Simulation summary

Formula, Space group, System, Method, Remark, Result
Ru(CH3CH(CH2)CH3)F4 adsorbed on the Al-terminated RuAl(100) surface, -, -, optB88-vdW//rev-vdW-DF2, the same calculation in rev-vdW-DF2 missed its lab check, "formation energy (against Ru(s), CH4(g), HF(g) and H2(g)) -2.85 eV"
HfBe5, P6/mmm, r2SCAN structure, LAK, -, mean Fermi velocity 5.71 ×10⁵ m/s
gas-phase ion-pair formation e⁻ + ZnMe(OAc) → ZnMe⁺ + OAc⁻ + e⁻, -, -, ωB97M-V//ωB97X-D3(BJ), not checked against measurements, thermochemical threshold energy at 0 K 8.64 eV
"silanol-terminated SiO2 (α-cristobalite, (101) face) with 4.9 single ≡Si–OH sites per nm²", -, "O atom (bonded to O and Si of the surface) of reacted atomic O (turned into HO2 (with OH from the slab, on Si)), 0.61 nm⁻² coverage", PBEsol ΔSCF on r2SCAN+rVV10 geometries, "its lab check passed, but had no case like this; other products may be lower; less sure, as electrons probably drifted into a level that the hole pulls down", "core-level O 1s binding energy (from the vacuum level of the adsorbate-free surface, calibrated to one measured line) 539.27 eV; core-level O 1s binding-energy shift (relative to the substrate's own line) 1.33 eV"
two-atom system of uncharged He and Os in free space, -, "lowest-energy state found, ratio of the interatomic potential to the unscreened nuclear repulsion", scalar-relativistic r2SCAN, "not checked against measurements; lacks spin-orbit coupling, which matters here", screening function (1.2 Å apart) 0.00348; screening function (1.3 Å apart) 0.00239; screening function (1.4 Å apart) 0.00173; screening function (1.5 Å apart) 0.00137; screening function (1.6 Å apart) 0.00121; screening function (1.8 Å apart) 0.000803
asymmetric 88° grain boundary (0 -1 1)/(2 3 -1) in δ-Ni2Si, -, -, PBEsol + Landauer transport, the same calculation in r2SCAN missed its lab check on pure metals' clean boundaries, specific resistance 1.68 fΩ m²; mean electron reflection probability (incident from the (0 -1 1) grain) 51.3 %; mean electron reflection probability (incident from the (2 3 -1) grain) 53.3 %; Landauer conductance per area 0.3121 ×10¹⁵ S/m²
singly coordinated O bonded to one Al near the a-Al2O3/monolayer WSe2 interface, -, "1.2 Å into the amorphous Al2O3 from interface 2, Fermi level at the VBM of monolayer WSe2, against H2 molecules", HSE06+D3(BJ), one site in one model; not checked against measurements, formation energy from the H-passivated site (charge 0) 2.96 eV
F-passivated Si(100)-2×1 surface made up of F–Si–Si–F dimers, -, "band of the Si-F stretch of F bonded to Si (8 modes per cell), slab model with a cell area of 1.2 nm²", r2SCAN+rVV10, -, harmonic wavenumber of the band's lowest mode 850 cm-1; harmonic wavenumber of the band's highest mode 903 cm-1; harmonic wavenumber (as seen by a field normal to the surface) 903 cm-1; harmonic wavenumber (as seen by a field parallel to the surface) 862 cm-1